Computed values

Formula, System, Method, Remark, Result
the reaction SiCl2OCH(CH3)2* → CH3CH(CH3)O* + SiCl2* on Si-terminated C54-TiSi2(111), -, RPBE//rev-vdW-DF2, -, activation barrier relative to the adsorbed reactant 0.55 eV
the reaction Rh(C2H4)2(Cp)* → Rh(C2H4)2* + (Cp)* on Rh(111) precovered with 12.7 H per nm², 1.57 nm² cell, optB88-vdW//rev-vdW-DF2, the same calculation in rev-vdW-DF2 missed its lab check on clean surfaces' barriers; DFT didn't follow the whole path; the saddle is mainly another motion than the bond's breaking, activation barrier relative to the adsorbed reactant 0.51 eV
the reaction Al(C2H5)3I* → Al(C2H5)2I* + C2H5* on Al-terminated Al3Ti(110), -, rev-vdW-DF2, this method missed its lab check; the saddle is mainly another motion than the bond's breaking, activation barrier relative to the adsorbed reactant 0.35 eV
the reaction HCHO* → HCO* + H* on Si-terminated NiSi2(111), -, RPBE//rev-vdW-DF2, -, activation barrier relative to the adsorbed reactant 1.44 eV; E_TS relative to the gas-phase reactant 0.54 eV
surface reaction CHCCHCH(C)O_ads → CHCCH_ads + CCHO_ads over Mo(111), -, rev-vdW-DF2, this method missed its lab check, activation barrier relative to the adsorbed reactant 0.57 eV
decomposition AlH(CH3)I* → Al(CH3)I* + H* over Al-terminated γ-TiAl(110), -, rev-vdW-DF2, this method missed its lab check; the saddle has no imaginary mode on a rigid slab; the saddle is mainly another motion than the bond's breaking, activation barrier relative to the adsorbed reactant 0.01 eV; E_TS relative to the gas-phase reactant -1.89 eV
CH2CHC(CCH)CHC* dissociation to CHCHC(CCH)CHC* + H* at the (10-15) surface of ruthenium, -, rev-vdW-DF2, this method missed its lab check, activation barrier relative to the adsorbed reactant 0.55 eV
NHNH* dissociation to NHN* + H* at the (211) surface of iridium, -, RPBE//rev-vdW-DF2, -, activation barrier relative to the adsorbed reactant 1.30 eV; E_TS relative to the gas-phase reactant -1.02 eV
"loss of one H atom from adsorbed CH3CH(CH3)NCH2 to the Al/Co-terminated CoAl(110) surface, leaving CH3CH(CH3)NCH* and H*", -, optB88-vdW//rev-vdW-DF2, the same calculation in rev-vdW-DF2 missed its lab check, activation barrier relative to the adsorbed reactant 0.06 eV; E_TS relative to the gas-phase reactant -1.96 eV
elementary step SiI3N(CH3)2* + * → SiI2N(CH3)2* + I* on NbSi2(10-12) with Si termination, -, RPBE//rev-vdW-DF2, "further bonds break past the saddle; the reactant is unbound in this method, so this means little", activation barrier relative to the adsorbed reactant 0.11 eV
the reaction SiHBr2* → SiHBr* + Br* on Si-terminated ZrSi2(021) (axes c < a < b), -, optB88-vdW//rev-vdW-DF2, the same calculation in rev-vdW-DF2 missed its lab check, activation barrier relative to the adsorbed reactant 0.57 eV
reaction H2* → 2 H* on Al-terminated RuAl(100) precovered with 14.9 F per nm², simulation cell of 1.07 nm² in the surface plane, RPBE//rev-vdW-DF2, the surface itself rearranges, "activation barrier relative to the adsorbed reactant 2.00 eV; reverse E_a relative to isolated adsorbed products 2.42 eV; E_TS relative to the gas-phase reactant 2.00 eV; change in apparent activation energy relative to the clean surface, both measured from the gas phase 1.02 eV"
Al(CH3)2BrCl* → Al(CH3)BrCl* + CH3* on Al-terminated Al3Ta(110), -, rev-vdW-DF2, "this method missed its lab check; only an estimate, as no saddle converged", activation barrier relative to the adsorbed reactant 0.90 eV
the reaction Rh(CH3NC(CH3)NCH2)(CO)2* → Rh(CO)2* + CH3NC(CH3)NCH2* on Al/Rh-terminated RhAl(110), -, rev-vdW-DF2, this method missed its lab check, activation barrier relative to the adsorbed reactant 0.23 eV
the reaction CH2NH2* → CHNH2* + H* on Si-terminated tetragonal WSi2(112), -, RPBE//rev-vdW-DF2, "the barrier may be too low, as DFT didn't follow the whole path", activation barrier relative to the adsorbed reactant 1.23 eV
elementary step *SiClN(C(CH3)(NCH(CH3)2))(CH(CH3)2) → *SiN(C(CH3)(NCH(CH3)2))(CH(CH3)2) + *Cl on the Ni/Si termination of NiSi(111), -, rev-vdW-DF2, this method missed its lab check; the surface itself rearranges, activation barrier relative to the adsorbed reactant 0.32 eV
"surface reaction SiI2OCH(CH2N(CH3)2)(CH3)(ads) → dmap(ads) + SiI2(ads) on δ-Ni2Si(100) (Ni termination, b < a < c)", dmap: 1-dimethylamino-2-propoxide, optB88-vdW//rev-vdW-DF2, "the same calculation in rev-vdW-DF2 missed its lab check; a lower path, on which other bonds change too, may exist", activation barrier relative to the adsorbed reactant 1.24 eV
"loss of one F atom from adsorbed SiClF3 to the Co/Si-terminated CoSi(100) surface, leaving SiClF2* and F*", -, optB88-vdW//rev-vdW-DF2, "the same calculation in rev-vdW-DF2 missed its lab check; only an estimate, as no saddle converged", activation barrier relative to the adsorbed reactant 0.61 eV; E_TS relative to the gas-phase reactant 0.14 eV
CH3C(CH)NC(CH3)NC(CH2)CH2* dissociation to CH3C(C)NC(CH3)NC(CH2)CH2* + H* at the (111) surface of copper, -, RPBE//rev-vdW-DF2, -, activation barrier relative to the adsorbed reactant 1.97 eV
SiHF(ads) → SiH(ads) + F(ads) on Si-terminated IrSi(011) (axes b < a < c), -, optB88-vdW//rev-vdW-DF2, the same calculation in rev-vdW-DF2 missed its lab check, activation barrier relative to the adsorbed reactant 0.38 eV
dissociation step *CHCHCHCHCCHCHCH → *CHCHCHCHC + *CHCHCH on the Al-terminated (001) facet of theta-phase CuAl2, -, optB88-vdW//rev-vdW-DF2, the same calculation in rev-vdW-DF2 missed its lab check; the surface itself rearranges, activation barrier relative to the adsorbed reactant 0.96 eV
the reaction CH3NCCH2* → CH2CNCH2* + H* on Si-terminated CoSi2(111), -, r2SCAN+rVV10//rev-vdW-DF2, the same calculation in rev-vdW-DF2 missed its lab check, activation barrier relative to the adsorbed reactant 1.58 eV; E_TS relative to the gas-phase reactant -1.17 eV
"SiCl* + * → Cl* + Si* on Ni(111), with * a surface site", -, r2SCAN+rVV10//rev-vdW-DF2, the same calculation in rev-vdW-DF2 missed its lab check, activation barrier relative to the adsorbed reactant 0.59 eV
"*MoOI2 → *MoI2 + *O on t-MoSi2(112) (tetragonal phase, Si-terminated)", -, optB88-vdW//rev-vdW-DF2, the same calculation in rev-vdW-DF2 missed its lab check, activation barrier relative to the adsorbed reactant 0.34 eV
the reaction RhCp(CO)* → Rh(Cp)* + CO* on Si-terminated MnP-type RhSi(011) (axes b < a < c), -, optB88-vdW//rev-vdW-DF2, the same calculation in rev-vdW-DF2 missed its lab check, activation barrier relative to the adsorbed reactant 0.03 eV
"loss of one H atom from adsorbed CHNH to the N/Ti-terminated TiN(100) surface, leaving HCN* and H*", -, r2SCAN+rVV10//rev-vdW-DF2, the same calculation in rev-vdW-DF2 missed its lab check, activation barrier relative to the adsorbed reactant 1.59 eV
"elementary step *SiI2OC(CH3)(CHC(CH3)(O)) → *acac + *SiI2 over PtSi(011) (Si-terminated, cell with b < a < c)", acac: acetylacetonate, optB88-vdW//rev-vdW-DF2, the same calculation in rev-vdW-DF2 missed its lab check; a much lower path may exist, activation barrier relative to the adsorbed reactant 1.61 eV